Computed values

| crystal | system | theory | remark | result |
|---|---|---|---|---|
| unmodified gold (111) | ordered monolayer of the amine C6H7N (R-NH2 → RNH2*, R = phenyl), 3.92 × 10¹⁴ molecules/cm², 2 per cell | BEEF-vdW on rev-vdW-DF2 geometries | not checked against measurements; without the herringbone reconstruction; not every molecule is bonded to the surface | average reaction energy per adsorbate (uncoated surface and gas as reference, negative = favourable) -0.55 eV |
| unmodified tantalum (110) | ordered monolayer of the thiol C11H22S (R-SH → RS* + ½ H2, R = undec-10-enyl), 4.35 × 10¹⁴ molecules/cm², 1 per cell | r²SCAN+rVV10 on rev-vdW-DF2 geometries | not checked against measurements | average reaction energy per adsorbate (uncoated surface and gas as reference, negative = favourable) -3.88 eV; substrate workfunction (WF) before SAM deposition 5.01 eV |
| bare SnO2(110) in the rutile structure | ordered monolayer of the amine C4H11N (R-NH2 → RNH2*, R = butyl), 2.33 × 10¹⁴ molecules/cm², 1 per cell | optB88-vdW on rev-vdW-DF2 geometries | not checked against measurements; sensitive to the slab's thickness | average reaction energy per adsorbate (uncoated surface and gas as reference, negative = favourable) -2.32 eV |
| unmodified copper (110) | ordered monolayer of the thiol C8H18S (R-SH → RS* + ½ H2, R = octyl), 4.46 × 10¹⁴ molecules/cm², 2 per cell | r²SCAN+rVV10 on rev-vdW-DF2 geometries | not checked against measurements; without the metal adatoms that real thiolates bind; a thicker slab binds a little more weakly | average reaction energy per adsorbate (uncoated surface and gas as reference, negative = favourable) -2.33 eV |
| pristine m-WO3(001) | ordered monolayer of the carboxylic acid C12H25NO2 (R-COOH → RCOO* + H*, R = 11-aminoundecyl, H* on a surface anion), 3.69 × 10¹⁴ molecules/cm², 2 per cell | rev-vdW-DF2 | not checked against measurements; protons moved, so the layer isn't quite the equation's product | average reaction energy per adsorbate (uncoated surface and gas as reference, negative = favourable) -2.22 eV; monolayer formation energy per unit area from the uncoated surface and the gas (negative if favourable) -8.2 eV/nm² |
| unmodified cobalt (0001) | ordered monolayer of the phosphonic acid C10H6F17O3P (R-PO(OH)2 → RPO3* + H2, R = 1H,1H,2H,2H-perfluorodecyl), 2.72 × 10¹⁴ molecules/cm², 1 per cell | BEEF-vdW on rev-vdW-DF2 geometries | not checked against measurements | average reaction energy per adsorbate (uncoated surface and gas as reference, negative = favourable) -1.70 eV; substrate workfunction (WF) before SAM deposition 5.14 eV |
| bare GeO2(110) in the rutile structure | ordered monolayer of the thiol C10H5F17S (R-SH → RS* + H*, R = 1H,1H,2H,2H-perfluorodecyl, H* on a surface anion), 3.74 × 10¹⁴ molecules/cm², 2 per cell | BEEF-vdW on rev-vdW-DF2 geometries | not checked against measurements; sensitive to the slab's thickness | average reaction energy per adsorbate (uncoated surface and gas as reference, negative = favourable) -1.60 eV |
| uncoated hexagonal La2O3 (0001) | ordered monolayer of the amine C4H11N (R-NH2 → RNH2*, R = butyl), 4.99 × 10¹⁴ molecules/cm², 2 per cell | BEEF-vdW on rev-vdW-DF2 geometries | not checked against measurements | average reaction energy per adsorbate (uncoated surface and gas as reference, negative = favourable) -0.38 eV |
| unmodified iridium (111) | ordered monolayer of the phosphonic acid C10H6F17O3P (R-PO(OH)2 → RPO3H* + ½ H2, R = 1H,1H,2H,2H-perfluorodecyl), 2.24 × 10¹⁴ molecules/cm², 1 per cell | BEEF-vdW on rev-vdW-DF2 geometries | not checked against measurements; a thicker slab probably binds a little more strongly | average reaction energy per adsorbate (uncoated surface and gas as reference, negative = favourable) -1.32 eV |
| unfunctionalized RuAl(110) | ordered monolayer of the carboxylic acid C12H24O3 (R-COOH → RCOO* + ½ H2, R = 11-hydroxyundecyl), 5.32 × 10¹⁴ molecules/cm², 2 per cell | r²SCAN+rVV10 on rev-vdW-DF2 geometries | not checked against measurements; r2SCAN+rVV10's magnetism here may be an artefact | average reaction energy per adsorbate (uncoated surface and gas as reference, negative = favourable) -2.50 eV; substrate workfunction (WF) before SAM deposition 4.81 eV |
| Ge(111), with one H on each top Ge atom | ordered monolayer of the alkyne C6H10 (Ge-H* + R-C≡CH → Ge-CH=CHR*, R = butyl), 4.81 molecules per nm², 2 per cell | optB88-vdW on rev-vdW-DF2 geometries | not checked against measurements | average reaction energy per adsorbate (uncoated surface and gas as reference, negative = favourable) -2.37 eV |
| unmodified platinum (111) | ordered monolayer of the alcohol C18H38O (R-OH → RO* + ½ H2, R = octadecyl), 4.28 × 10¹⁴ molecules/cm², 2 per cell | r²SCAN+rVV10 on rev-vdW-DF2 geometries | not checked against measurements | average reaction energy per adsorbate (uncoated surface and gas as reference, negative = favourable) -1.14 eV; substrate workfunction (WF) before SAM deposition 5.84 eV |
| bare AlN(10-10) | ordered monolayer of the carboxylic acid C12H24O2 (R-COOH → RCOO* + H*, R = undecyl, H* on a surface anion), 3.24 molecules per nm², 1 per cell | optB88-vdW on rev-vdW-DF2 geometries | not checked against measurements | average reaction energy per adsorbate (uncoated surface and gas as reference, negative = favourable) -5.82 eV |
| bare tetragonal SrTiO3(001), SrO-ended | ordered monolayer of the thiol C10H5F17S (R-SH → RS* + H*, R = 1H,1H,2H,2H-perfluorodecyl, H* on a surface anion), 2.2 × 10¹⁴ molecules/cm², 2 per cell | optB88-vdW on rev-vdW-DF2 geometries | not checked against measurements | average reaction energy per adsorbate (uncoated surface and gas as reference, negative = favourable) -2.68 eV |
| OH-terminated α-quartz SiO2(0001) with 9.7 geminal OH groups per nm² | ordered monolayer of the aminosilane C10H16F9NSi (O-H* + R-SiMe2(NMe2) → O-SiMe2R* + HNMe2, R = 1H,1H,2H,2H-perfluorohexyl), 2.44 × 10¹⁴ molecules/cm², 2 per cell | BEEF-vdW on rev-vdW-DF2 geometries | not checked against measurements | average reaction energy per adsorbate (uncoated surface and gas as reference, negative = favourable) -0.88 eV |
| hydroxylated wurtzite ZnO(0001), with 5.6 bridging OH per nm² | ordered monolayer of the aminosilane C22H49NSi (O-H* + R-SiMe2(NMe2) → O-SiMe2R* + HNMe2, R = octadecyl), 2.77 × 10¹⁴ molecules/cm², 1 per cell | rev-vdW-DF2 | not checked against measurements; the polar slab has an unscreened field | average reaction energy per adsorbate (uncoated surface and gas as reference, negative = favourable) -2.16 eV; monolayer formation energy per unit area from the uncoated surface and the gas (negative if favourable) -6.0 eV/nm² |
| unfunctionalized NiAl(110) | ordered monolayer of the carboxylic acid C12H25NO2 (R-COOH → RCOO* + ½ H2, R = 11-aminoundecyl), 4.33 × 10¹⁴ molecules/cm², 1 per cell | r²SCAN+rVV10 on rev-vdW-DF2 geometries | not checked against measurements | average reaction energy per adsorbate (uncoated surface and gas as reference, negative = favourable) -2.52 eV; substrate workfunction (WF) before SAM deposition 4.86 eV |
| unfunctionalized TiN(100) | ordered monolayer of the alcohol C8H18O (R-OH → RO* + ½ H2, R = octyl), 4.48 × 10¹⁴ molecules/cm², 2 per cell | r²SCAN+rVV10 on rev-vdW-DF2 geometries | not checked against measurements | average reaction energy per adsorbate (uncoated surface and gas as reference, negative = favourable) -2.07 eV; substrate workfunction (WF) before SAM deposition 2.79 eV |
| unmodified rhodium (111) | ordered monolayer of the carboxylic acid C7H5F9O2 (R-COOH → RCOO* + ½ H2, R = 1H,1H,2H,2H-perfluorohexyl), 2.3 × 10¹⁴ molecules/cm², 1 per cell | optB88-vdW on rev-vdW-DF2 geometries | not checked against measurements | average reaction energy per adsorbate (uncoated surface and gas as reference, negative = favourable) -1.50 eV |
| bare CoSi2(111), ending in a Si-Co-Si trilayer | ordered monolayer of the amine C8H19N (R-NH2 → RNH2*, R = octyl), 5.47 × 10¹⁴ molecules/cm², 2 per cell | BEEF-vdW on rev-vdW-DF2 geometries | not checked against measurements; not every molecule is bonded to the surface | average reaction energy per adsorbate (uncoated surface and gas as reference, negative = favourable) -0.16 eV |
| clean anatase TiO2(101) surface | ordered monolayer of the carboxylic acid C12H24O3 (R-COOH → RCOO* + H*, R = 11-hydroxyundecyl, H* on a surface anion), 5.17 × 10¹⁴ molecules/cm², 2 per cell | BEEF-vdW on rev-vdW-DF2 geometries | not checked against measurements | average reaction energy per adsorbate (uncoated surface and gas as reference, negative = favourable) -1.49 eV |
| unfunctionalized RuO2(110) | ordered monolayer of the sulfonic acid C12H26O3S (R-SO3H → RSO3* + H*, R = dodecyl, H* on a surface anion), 5.1 × 10¹⁴ molecules/cm², 2 per cell | optB88-vdW on rev-vdW-DF2 geometries | not checked against measurements; r2SCAN+rVV10's magnetism here may be an artefact; not every molecule is bonded to the surface; protons moved, so the layer isn't quite the equation's product; without spin, though the layer may be magnetic | average reaction energy per adsorbate (uncoated surface and gas as reference, negative = favourable) -3.44 eV |
| bare TiC(100) | ordered monolayer of the thiol C8H18S (R-SH → RS* + ½ H2, R = octyl), 4.29 molecules per nm², 2 per cell | rev-vdW-DF2 | not checked against measurements | average reaction energy per adsorbate (uncoated surface and gas as reference, negative = favourable) -1.32 eV; monolayer formation energy per unit area from the uncoated surface and the gas (negative if favourable) -5.6 eV/nm²; substrate workfunction (WF) before SAM deposition 4.69 eV |
| bare Al(111) | ordered monolayer of the carboxylic acid C7H5F9O2 (R-COOH → RCOO* + ½ H2, R = 1H,1H,2H,2H-perfluorohexyl), 3.63 molecules per nm², 1 per cell | r²SCAN+rVV10 on rev-vdW-DF2 geometries | not checked against measurements; a thicker slab binds a little more weakly | average reaction energy per adsorbate (uncoated surface and gas as reference, negative = favourable) -2.36 eV |